First-principles data

[r²SCAN+rVV10] monoclinic Li2Mg4NiMnO8 in No. 12: E_form = -2.43 eV/atom